Computed values

crystal; system; functional; minimum H-Mo internuclear distance [Å]; Bader charge of the H solute [e]; increase in normal expansion over the pure, solute-free grain boundary [Å]
H at the Σ11 (332)[1-10] symmetric tilt grain boundary in bcc Mo; interstitial, 4.3 solute atoms per nm²; DFT-r2SCAN; 1.99; -0.47; 0.07